Computed values

InGaZnO₄ (amorphous, low density, 4.75 g/cm³), O atom (bonded to 1 In, 1 Ga and 1 Zn; 3.86 Å from the defect) at interstitial H (charge -1; as H on metal; nearest metals Ga at 1.6 Å, Zn at 2.4 Å, Ga at 3.3 Å, Zn at 3.4 Å and Zn at 3.5 Å) by HSE06 on r²SCAN geometries (remark: such values missed their lab check; a learned potential made the glass; usually not the lowest form at this charge) => quadrupole coupling C_Q of ¹⁷O -4.40 MHz